Simulation summary

hexagonal Hf3Ti2Pt3 in #193, neutral native Hf interstitial (Hf_i), simulation box of 32 atoms; v2-sregTM; density of states within about 0.4 eV of the Fermi level 0.964 states/eV per atom
Hf4PdCu in P4/mmm; HSE06; density of states within about 0.4 eV of the Fermi level 0.535 states/eV per atom
PdAg5Sn2 in P3m1, Li substituting for Ag (site 3 of 5), 20% Li; r2SCAN; density of states within about 0.4 eV of the Fermi level 0.313 states/eV per atom
cubic Laves phase ZrNi2; mBEEF; density of states within about 0.4 eV of the Fermi level 0.946 states/eV per atom
hexagonal Hf5Si3 in #193; PBEsol; density of states within about 0.4 eV of the Fermi level 0.485 states/eV per atom
tetragonal Nb2Pd9In in #123, Pt dopant on a Pd site (Pt_Pd) (site 4 of 4), substitution level 1/18; PBEsol; density of states within about 0.4 eV of the Fermi level 0.755 states/eV per atom
rhombohedral PbSnRu2O6 in #146, neutral Ru-site vacancy (V_Ru) (site 2 of 2), simulation box of 30 atoms; r2SCAN; density of states within about 0.4 eV of the Fermi level 0.345 states/eV per atom; spin polarisation near the Fermi level -68.94 %; net spin moment of the cell 7.937 μB; largest spin moment on one atom 1.129 μB
Ni3InSnSe2 in R-3m; PBEsol; density of states within about 0.4 eV of the Fermi level 0.524 states/eV per atom
tetragonal Y5Au2Sb in #140, neutral native Y interstitial (Y_i), simulation box of 32 atoms; SCAN+rVV10; density of states within about 0.4 eV of the Fermi level 0.739 states/eV per atom
orthorhombic Ti4Nb3Pd in #47, neutral Pd-site vacancy (V_Pd), simulation box of 32 atoms; BEEF-vdW; density of states within about 0.4 eV of the Fermi level 1.522 states/eV per atom
tetragonal Ca4Pd2N in #139, P dopant on a N site (P_N), substitution level 1/5; HSE06; density of states within about 0.4 eV of the Fermi level 0.385 states/eV per atom
orthorhombic La2ZrScBiSb in #44; r²SCAN+D3(BJ); density of states within about 0.4 eV of the Fermi level 1.262 states/eV per atom
TaNi9Zn2 in P4/mmm; SOGGA; density of states within about 0.4 eV of the Fermi level 0.988 states/eV per atom; spin polarisation near the Fermi level -27.66 %; largest spin moment on one atom 0.389 μB
triclinic Ti3Se5 in #2, I dopant on a Se site (I_Se) (site 3 of 5), substitution level 1/20; BEEF-vdW; density of states within about 0.4 eV of the Fermi level 0.694 states/eV per atom
trigonal Zr10ZnCdPb6 in #162; PBEsol; density of states within about 0.4 eV of the Fermi level 0.726 states/eV per atom; energy of mixing from Zr5CdPb3 and Zr5ZnPb3 in the P63/mcm structure 3.282 meV/atom
anti-NiAs-type NbN, Sn dopant on a Nb site (Sn_Nb), substitution level 1/18; PBEsol; density of states within about 0.4 eV of the Fermi level 0.252 states/eV per atom